Simulation summary

PBEsol predicts that orthorhombic HfCuGe (Pnma) has a shear elastic modulus of 78 GPa and a modulus of elasticity of 201 GPa. r²SCAN+rVV10 gives triclinic LaB2O4Cl (P-1) a shear elastic modulus of 39 GPa and a modulus of elasticity of 101 GPa. r²SCAN+rVV10 predicts that A15 triniobium aluminide (Pm-3n) has a shear elastic modulus of 36 GPa and a modulus of elasticity of 101 GPa. r²SCAN+rVV10 predicts that trigonal Bi4SnTe7 (P-3m1) has a shear elastic modulus of 20 GPa and a modulus of elasticity of 49 GPa. r²SCAN predicts that orthorhombic Mg2TiIr3 (Cmmm) has a shear elastic modulus of 100 GPa and a modulus of elasticity of 255 GPa. r²SCAN gives ZrTaCo4 (F-43m) a shear elastic modulus of 80 GPa and a modulus of elasticity of 212 GPa. r²SCAN predicts that rhombohedral MnGa (R-3m) has a shear elastic modulus of 55 GPa and a modulus of elasticity of 135 GPa. r²SCAN+rVV10 predicts that Ba2PtCu (R3m) has a shear elastic modulus of 7 GPa and a modulus of elasticity of 19 GPa. r²SCAN predicts that monoclinic FeCoSi2 (P21) has a shear elastic modulus of 145 GPa and a modulus of elasticity of 361 GPa. r²SCAN+rVV10 predicts that monoclinic Ba3MgSn3 (C2/m) has a shear elastic modulus of 21 GPa and a modulus of elasticity of 53 GPa. r²SCAN gives Sc6N5 (C2/m) a shear elastic modulus of 137 GPa and a modulus of elasticity of 325 GPa. r²SCAN predicts that tetragonal Sr2Sc2Ge2O (I4/mmm) has a shear elastic modulus of 48 GPa and a modulus of elasticity of 115 GPa. r²SCAN+rVV10 predicts that orthorhombic Ba2SiS4 (barium orthothiosilicate) (Pnma) has a shear elastic modulus of 19 GPa and a modulus of elasticity of 49 GPa. PBEsol predicts that Al4SbAs3 (P-43m) has a shear elastic modulus of 36 GPa and a modulus of elasticity of 92 GPa. r²SCAN predicts that Fe3HfO8 (Immm) has a shear elastic modulus of 72 GPa and a modulus of elasticity of 188 GPa. r²SCAN+rVV10 predicts that Li2BaTa2O7 (I4/mmm) has a shear elastic modulus of 86 GPa and a modulus of elasticity of 208 GPa. r²SCAN+U gives ZnRuO4 (P2/c) a shear elastic modulus of 60 GPa and a modulus of elasticity of 161 GPa. r²SCAN+U predicts that AgFeV2O7 (P-1) has a shear elastic modulus of 37 GPa and a modulus of elasticity of 97 GPa. r²SCAN predicts that orthorhombic ScReAl (Cmcm) has a shear elastic modulus of 71 GPa and a modulus of elasticity of 185 GPa. r²SCAN predicts that triclinic W11Al4 (P-1) has a shear elastic modulus of 108 GPa and a modulus of elasticity of 281 GPa. r²SCAN gives trigonal MoAlGe (P3212) a shear elastic modulus of 121 GPa and a modulus of elasticity of 296 GPa. r²SCAN predicts that tetragonal ZnZr8N4 (I4/m) has a shear elastic modulus of 70 GPa and a modulus of elasticity of 182 GPa. r²SCAN predicts that tetragonal RbSnTe2 (I4/mcm) has a shear elastic modulus of 10 GPa and a modulus of elasticity of 24 GPa. r²SCAN gives monoclinic Co5Ni2 (C2/m) a shear elastic modulus of 95 GPa and a modulus of elasticity of 250 GPa.